Simulation summary

According to DFT-PBE, WSiC2 in P63mc has a density of states within about 0.2 eV of the Fermi energy of 0.350 states/eV per atom.